First-principles data

Q: What does r2SCAN meta-GGA give for Ce$_3$PdIn$_{11}$ (P4/mmm, No. 123)?
A: The nearest-neighbour bond length d(Pd–In) is 2.80 Å, the distance between nearest indium atoms is 3.00 Å and the nearest-neighbour bond length d(Ce–In) is 3.28 Å.

Task: estimate the r2SCAN meta-GGA result for YAgPd$_6$O$_8$ (Pm$\bar{3}$, No. 200).
Answer: electric field gradient V$_{zz}$ at Ag 0.00 ×10²¹ V/m², electric field gradient V$_{zz}$ at Y 0.00 ×10²¹ V/m², electric field gradient V$_{zz}$ at O -11.0 ×10²¹ V/m², O quadrupolar asymmetry parameter η$_Q$ 0.00, magnitude of C$_Q$(O) 6.83 MHz and highest O NQR frequency 2.05 MHz